Simulation summary

crystal	symmetry	theory	shear modulus [GPa]	elastic modulus [GPa]
monoclinic Mo$_2$Y$_5$O$_{12}$	C2/m	r²SCAN	78	203
monoclinic MoMg$_2$N$_3$	C2/m	r²SCAN	138	331
orthorhombic VAlBeO$_4$	Pnma	r²SCAN	132	331
triclinic Cd$_3$Na$_{14}$Sb$_4$O$_{20}$	P$\bar{1}$	r²SCAN	45	114
tetragonal ReW$_5$Si	P4/nmm	r²SCAN	165	421
Y3Ge5	P-62c	r²SCAN	57	139
cubic Al$_4$Cu$_3$YO$_{12}$	Im$\bar{3}$	r²SCAN	153	377
Y2Te2Se	R-3m	r²SCAN	13	33
Co3Cu5In16	P4/mmm	r²SCAN	35	90
orthorhombic TaTi$_3$FeO$_{10}$	Imma	r2SCAN+U	59	160
tetragonal ordered In$_{0.25}$Ga$_{0.75}$As	I$\bar{4}$2m	r2SCAN+rVV10	42	104
Ba12Ru2O15	C2/m	r²SCAN	43	110
tetragonal Zn$_4$Cu$_5$Si	I4/mmm	r²SCAN	33	91
rhombohedral Al$_3$Zn$_3$O$_8$	R$\bar{3}$m	r²SCAN	89	231
GaCrSe3	R3m	r2SCAN+rVV10	27	68
CdSn4Se5	P3m1	r2SCAN+rVV10	17	45
triclinic Mo$_2$O$_8$Te	P$\bar{1}$	r2SCAN+rVV10	33	83
rhombohedral AuFe$_3$MnN$_4$	R3m	r²SCAN	51	137
tetragonal Ta$_2$N$_3$	P$\bar{4}$m2	r²SCAN	197	500
rhombohedral Os$_5$Ti$_3$Ge$_2$	R$\bar{3}$m	r²SCAN	140	360
cubic SnRuCoMn	F$\bar{4}$3m	r²SCAN	83	214
orthorhombic KMnO5P	Pna21, no. 33	r2SCAN+U	67	165
Zn4GaSbSe8	P-4	r2SCAN+rVV10	25	62
rhombohedral Ti$_7$CdC$_6$H$_2$	R$\bar{3}$m	DFT-LDA	116	287